Calculated properties

With DFT (LDA), we obtain for Se at the N position (site 2 of 4) in SiGe₃N₄O₂ [P1] (site fraction 1/12) a calculated maximum gap around the Fermi energy of 2.010 eV and a calculated electronic gap between occupied and empty levels of 0.000 eV.